{"formula": "ZrSnO4", "sg": "Cmmm", "case": "(310) surface", "xc": "r2SCAN+rVV10", "E_surf [J/m^2]": 1.7}
{"formula": "DyPdSn intermetallic", "sg": "No. 62", "case": "(210) surface plane", "xc": "DFT (r2SCAN)", "E_surf [J/m^2]": 1.2}
{"formula": "Li2CaGeO4", "sg": "No. 121", "case": "(001) surface plane", "xc": "r2SCAN+rVV10", "remark": "may be polar", "E_surf [J/m^2]": 2.3}
{"formula": "CaBi2S4", "sg": "R-3m", "case": "(0001) surface", "xc": "r2SCAN+rVV10", "E_surf [J/m^2]": 0.1}
{"formula": "thenardite-type Cd2SiO4", "case": "(111) surface plane", "xc": "DFT (r2SCAN)", "E_surf [J/m^2]": 0.8}
{"formula": "Ag16Cu8MoP7Se32", "sg": "No. 1", "case": "(001) surface plane", "xc": "DFT (r2SCAN)", "remark": "may be polar", "E_surf [J/m^2]": 0.3}
{"formula": "silver bismuth fluoride (AgBi2F12)", "sg": "No. 2", "case": "(100) surface plane", "xc": "r2SCAN+D4", "E_surf [J/m^2]": 0.2}
{"formula": "Mg4PtCu intermetallic", "sg": "No. 97", "case": "(321) surface plane", "xc": "DFT (r2SCAN)", "E_surf [J/m^2]": 1.1}
{"formula": "MnRh5Zn6 intermetallic", "sg": "No. 71", "case": "(011) surface plane", "xc": "DFT (r2SCAN)", "E_surf [J/m^2]": 1.9}
{"formula": "Ni4Be3Ge", "sg": "P4/mmm", "case": "(113) surface, no spin", "xc": "r2SCAN+rVV10", "E_surf [J/m^2]": 2.2}
{"formula": "D022 NbAl3", "sg": "No. 139", "case": "(112) surface plane", "xc": "DFT (r2SCAN)", "E_surf [J/m^2]": 1.8}
{"formula": "Cu8Ga7BO16", "sg": "No. 1", "case": "(100) surface plane", "xc": "DFT (r2SCAN)", "E_surf [J/m^2]": 0.8}
{"formula": "strontium indium sulfide (SrIn2S4)", "sg": "No. 62", "case": "(011) surface plane", "xc": "r2SCAN+rVV10", "E_surf [J/m^2]": 0.8}
{"formula": "thallium cadmium tin telluride (Tl2CdSnTe4)", "sg": "No. 121", "case": "(321) surface plane", "xc": "r2SCAN+rVV10", "E_surf [J/m^2]": 0.4}
{"formula": "nickel gallium bismuth phosphide (NiGa15Bi8P8)", "sg": "No. 5", "case": "(021) surface plane", "xc": "r2SCAN+rVV10", "E_surf [J/m^2]": 0.8}
{"formula": "TaPt6Al", "sg": "P4/mmm", "case": "(113) surface", "xc": "DFT (r2SCAN)", "E_surf [J/m^2]": 2.0}
{"formula": "zirconium tantalum nitride (ZrTa3N6)", "sg": "No. 26", "case": "(010) surface plane", "xc": "DFT (r2SCAN)", "E_surf [J/m^2]": 1.7}
{"formula": "La2Au", "sg": "Pnma", "case": "(111) surface", "xc": "DFT (r2SCAN)", "remark": "perhaps lowered by a distortion", "E_surf [J/m^2]": 0.9}
{"formula": "Tl2PbBi", "sg": "P4mm", "case": "(111) surface", "xc": "DFT (r2SCAN)", "E_surf [J/m^2]": 0.3}
{"formula": "TaP2", "sg": "C2/m", "case": "(111) surface", "xc": "DFT (r2SCAN)", "E_surf [J/m^2]": 1.6}
{"formula": "NpNi4Pt intermetallic", "sg": "No. 216", "case": "(100) surface plane", "xc": "DFT (r2SCAN)", "E_surf [J/m^2]": 2.0}
{"formula": "Mg2In intermetallic", "sg": "No. 189", "case": "(0001) surface plane", "xc": "DFT (r2SCAN)", "E_surf [J/m^2]": 0.7}
{"formula": "Ba2Ga3Ge", "sg": "Pmm2", "case": "(311) surface", "xc": "r2SCAN+rVV10", "E_surf [J/m^2]": 0.8}
{"formula": "magnesium hafnium nitride (MgHf4N5)", "sg": "No. 87", "case": "(001) surface plane", "xc": "DFT (r2SCAN)", "E_surf [J/m^2]": 1.7}
{"formula": "AgCuHgGeTe4", "sg": "I-4", "case": "(121) surface", "xc": "DFT (r2SCAN)", "E_surf [J/m^2]": 0.3}
{"formula": "titanium germanide (TiGe)", "sg": "No. 62", "case": "(210) surface plane", "xc": "DFT (r2SCAN)", "E_surf [J/m^2]": 1.1}
{"formula": "thorium silicide (Th5Si4)", "sg": "No. 92", "case": "(112) surface plane", "xc": "DFT (r2SCAN)", "E_surf [J/m^2]": 1.4}
{"formula": "Ca3Au4 intermetallic", "sg": "No. 148", "case": "(4-3-11) surface plane", "xc": "DFT (r2SCAN)", "E_surf [J/m^2]": 0.7}
{"formula": "Mg4Sb2Te", "sg": "No. 122", "case": "(110) surface plane", "xc": "r2SCAN+rVV10", "E_surf [J/m^2]": 0.6}
{"formula": "lanthanum bismuth sulfide (La6BiS4)", "sg": "No. 63", "case": "(130) surface plane", "xc": "r2SCAN+rVV10", "E_surf [J/m^2]": 0.8}
{"formula": "strontium vanadium oxide (Sr3V5O12)", "sg": "No. 230", "case": "(100) surface plane", "xc": "DFT (r2SCAN)", "E_surf [J/m^2]": 1.0}
{"formula": "iron aluminum silicide (Fe5AlSi4)", "sg": "No. 123", "case": "(105) surface plane, non-spin-polarized", "xc": "DFT (PBEsol)", "E_surf [J/m^2]": 2.4}